Calculated properties

rev-vdW-DF2 run on adsorbate-free α-Al2O3(1-102), ordered monolayer of the sulfonic acid C4H10O3S (R-SO3H → RSO3* + H*, R = butyl, H* on a surface anion), 2.74 molecules per nm², 2 per cell (remark: this kind of calculation missed its lab check) finished: z_max(molecules) − z_max(uncoated surface), excluding H atoms = 5.0 Å